- SnAuRuEr (I-4m2): GGA-PBEsol (remark: doubtful: the cell and its end members may not have kept one structure) excess enthalpy over a mechanical mixture of Fm-3m ErAu2Sn and Fm-3m ErRu2Sn 179.1 meV atom⁻¹